{"compound": "tetragonal BaIr2B2 (barium iridium boride)", "space_group": "I4/mmm", "method": "r²SCAN", "mean Bader basin volume (Ba) [Å³]": 26.3, "mean Bader basin volume (Ir) [Å³]": 19.7, "mean Bader basin volume (B) [Å³]": 11.6}
{"compound": "monoclinic MnICl", "space_group": "P21/m", "method": "HSE06", "theoretical least direct gap [eV]": 3.64, "theoretical band gap with spin-orbit coupling [eV]": 3.54}
{"compound": "orthorhombic intermetallic Ta4Nb3Au", "space_group": "Pmmm", "method": "r²SCAN", "colour CIELAB (L*)": 81, "colour CIELAB (a*)": 2, "colour CIELAB (b*)": 6, "colour CIELAB (C*)": 7}
{"compound": "orthorhombic intermetallic TiTaPt2", "space_group": "Cmmm", "method": "r²SCAN", "plasma frequency [eV]": 5.22, "rms Fermi velocity [×10⁵ m/s]": 5.81, "resistivity times mean free path [×10⁻¹⁶ Ω m²]": 11.3, "lowest plasma frequency [eV]": 4.03, "highest plasma frequency [eV]": 5.78, "resistivity times mean free path along best axis [×10⁻¹⁶ Ω m²]": 9.25}
{"compound": "tetragonal intermetallic ZrNb2Tc3", "space_group": "P4/mmm", "method": "r²SCAN", "states at the Fermi level [per eV per atom]": 0.40}
{"compound": "hexagonal Cs3As (cesium arsenide)", "space_group": "P63cm", "method": "r²SCAN+rVV10 shifted to the HSE06 gap", "theoretical onset above band gap [eV]": 0.57, "onset of direct absorption at 10 per μm [eV]": 1.59, "direct absorption at 589 nm [per μm]": 19, "efficiency of an ideal solar cell 0.5 μm thick by direct absorption [%]": 16.0}
{"compound": "tetragonal La8Sn5As (lanthanum tin arsenide)", "space_group": "I-4", "method": "r²SCAN", "resistivity times mean free path along worst axis [×10⁻¹⁶ Ω m²]": 72.9}
{"compound": "orthorhombic Y4ZnInO (yttrium zinc indium oxide)", "space_group": "Cmcm", "method": "r²SCAN", "width of hyperbolic range [eV]": 0.00, "mean interband ε2 from 800 to 2500 nm": 33}
{"compound": "rhombohedral intermetallic Mg4Pt3", "space_group": "R-3m", "method": "r²SCAN", "reflectance (450 nm) [%]": 64, "reflectance (550 nm) [%]": 63, "reflectance (633 nm) [%]": 66, "reflectance (650 nm) [%]": 66}
{"compound": "ErWO4Br", "space_group": "P-1", "method": "r²SCAN", "remark": "4f levels left out", "gap slope with pressure [meV/GPa]": -17.0, "theoretical gap slope with log volume [eV]": 1.02, "theoretical least direct gap slope with log volume [eV]": 1.49, "hydrostatic bulk modulus [GPa]": 60.3}
{"compound": "tetragonal intermetallic Zr2TaIn", "space_group": "P4/mmm", "method": "r²SCAN", "colour CIELAB (L*)": 75, "colour CIELAB (a*)": 3, "colour CIELAB (b*)": -4, "colour CIELAB (C*)": 5}
{"compound": "Mg2PdAu", "space_group": "P4/mmm", "method": "r²SCAN", "interband ε2 (0.5 eV)": 76, "interband ε2 (0.75 eV)": 31, "interband ε2 (1 eV)": 23, "interband ε2 (1.25 eV)": 12, "interband ε2 (1.5 eV)": 8.6, "interband ε2 (2 eV)": 7.7}
{"compound": "orthorhombic intermetallic Sr2Ag3Zn5", "space_group": "Ibam", "method": "r²SCAN", "absorption of a small sphere in water (400 to 700 nm) [μm²/μm³]": 24, "absorption of a small sphere in water (700 to 1350 nm) [μm²/μm³]": 2.9}
{"compound": "rhombohedral Co3TeO8", "space_group": "R-3m", "method": "r²SCAN+U+rVV10", "colour CIELAB (L*)": 50, "colour CIELAB (a*)": 2, "colour CIELAB (b*)": -8, "colour CIELAB (C*)": 8}
{"compound": "tetragonal intermetallic ZrNi2Rh", "space_group": "P4/mmm", "method": "r²SCAN", "net magnetic moment [μB/atom]": 0.15}
{"compound": "C12H12CdI2N2", "space_group": "C2/c", "method": "r²SCAN+rVV10", "elastic constant (C44) [GPa]": 2.4, "elastic constant (C55) [GPa]": 11.9, "elastic constant (C66) [GPa]": 2.2, "elastic constant (C15) [GPa]": 3.4, "elastic constant (C25) [GPa]": -1.7, "elastic constant (C35) [GPa]": 3.5}